Computed values

formula  system  theory  remark  energy change from the bare film (per H2O taken up, negative if favorable) [eV]
antipolar o-Hf0.5Zr0.5O2 (001) film (Pbca, freestanding, 6 cation layers thick)  10.0 x 5.2 x 5.1 Å reference cell for hkl, interleaved Hf and Zr planes, top and bottom surfaces each with 2 H2O adsorbed per 53 Å² cell  LDA on r2SCAN+rVV10 geometries  the same calculation in r2SCAN+rVV10 missed its lab check; the bare film is only metastable  -2.527